the pristine Al(110) surface (lateral cell area of 0.90 nm²) was studied in r2SCAN+rVV10, where its work function equals 4.18 eV. SiMe4 adsorbed on bare Ge(100), with buckled dimers (p(2×2)) (coverage 0.78 per nm², intact) was studied in r2SCAN+rVV10, where its Bader net charge on the adsorbed molecule or its fragments equals -0.02 e and its vacuum energy level shift on adsorption equals -0.22 eV. A Ga atom (bonded to 4 O; 3.49 Å from the defect) at an O vacancy holding one H (charge +1; as H on metal; the missing O was bonded to 1 In, 1 Ga and 1 Zn; nearest metals Ga at 1.8 Å, Zn at 2.1 Å, In at 2.4 Å, Zn at 3.0 Å and Ga at 3.5 Å) in glassy InGaZnO4 was studied in HSE06 on r2SCAN geometries (remark: such values missed their lab check; a learned potential made the glass; includes a lasting rearrangement of the glass), where its ⁷¹Ga QCC (C_Q) equals -15.4 MHz. Within CCSD(T)//ωB97X-D3(BJ), dissociative electron attachment to gas-phase SnH2Br yielding SnH2⁻ + Br (remark: not checked against measurements) is found to have a 0 K thermochemical limit for the reaction of 1.07 eV.